DFT results

Crystal  Symmetry  Case  Method  Remark  Energy of formation [eV]
NaZnAs  #129  neutral V_Zn, 24-atom supercell, referenced to the pure elements  GGA-PBE  doubtful: it includes the strain energy of another functional's geometry  1.03
Cd3ZnS2Se2  #156  neutral V_S (next to 1 Cd and 3 Zn), 32-atom supercell, referenced to the pure elements  GGA-PBEsol  -  2.87